HfMo3S7Te [P3m1, #156] by rVV10 (remark: without LO-TO splitting) → highest phonon wavenumber at q = 0 (without LO–TO splitting) 417 cm^-1